With DFT-r2SCAN, we obtain for a (100)-oriented N₁₂P₆SZn₄ surface in I4̄3m (terminated by half a layer of P, with 2 Zn beneath, from the bulk band edges) an electron affinity of 1.92 eV.
With r²SCAN+rVV10, we obtain for a random substitutional alloy of MoO₀.₁₃₃Te₁.₈₆₇ in P6₃/mmc (remark: The cell didn't keep the structure that is given, since its atoms moved up to 0.9 Å from their sites, so its values are those of a distorted form) a mixing energy of 44.2 meV/atom, an interaction parameter of 1.064 eV per shared site, a density of 7.41 g/cm³ and a volume above Vegard's law of 2.7 %.
Calculations on P on Sb's site in orthorhombic Sb2Se3 in Pnma (site 4c at 0.03 0.25 0.17, in the growth that favours it most) with r²SCAN+rVV10 with HSE06 band edges (remark: further charges may be stable) yield a formation energy with Fermi level at valence band top (charge +2) of 0.09 eV, a formation energy with Fermi level at valence band top (charge 0) of 0.37 eV, a formation energy with Fermi level at valence band top (charge -1) of 1.98 eV and a formation energy with Fermi level at valence band top (charge -2) of 2.90 eV.
With DFT-HSE06, we obtain for Cl on O's site next to Cl on O's site in α-Al2O3 in R-3c (remark: the host may rearrange around Cl_O(-1)) a binding energy (positive if they attract) (Cl_O(-1) + Cl_O(+1) → Cl_O–Cl_O(0)) of 1.53 eV.
With DFT-r2SCAN, we obtain for a (100)-oriented AlHo₂ surface in Pnma (terminated by half a layer of Ho, with Ho beneath) a work function of 2.71 eV.
With DD-RSH-CAM, we obtain for the Zr self-interstitial (Zrᵢ) in Lu₂O₅Zr in Cmcm a transition level above valence band (-2/-4) of 7.32 eV and a transition level below conduction band (-2/-4) of 0.04 eV.
Calculations on a (112)-oriented AgGaGeO₄ surface in I4̄ (terminated by half a layer of O, with 2 O and AgGaGe beneath, from the bulk band edges) with DFT-HSE06 yield an ionization potential of 8.28 eV.
Calculations on N on C's site in Al4C2SeS in I-4 (site 2a at 0 0 0, in the growth that favours it most) with r²SCAN with HSE06 band edges yield a formation energy with Fermi level at valence band top (charge +1) of -1.21 eV and a formation energy with Fermi level at valence band top (charge 0) of 1.03 eV.
With r²SCAN with HSE06 band edges, we obtain for an Al dopant on a Mg site (Al_Mg) in Mg₂P₂Zn in P3m1 (Wyckoff position 1a (0, 0, 0)) a transition level above valence band (+1/0) of 1.64 eV and a transition level below conduction band (+1/0) of 0.01 eV.
Calculations on Ag₄HgS₇Si₂ in Cc with DFT-r2SCAN yield a volume of 21.8 Å³ per atom.
With r²SCAN+rVV10, we obtain for a (110)-oriented InLa₃Te₆ surface in Cmc2₁ (Te-terminated, with La, Te, Te, La, Te, In and LaTe beneath) an outer atoms move out from slab middle (Te) of 0.08 Å.
Calculations on brannerite-type MgO₆V₂ with DFT-r2SCAN yield an energy above hull of 13 meV/atom, a cohesive energy of 5.78 eV/atom and a density of 3.65 g/cm³.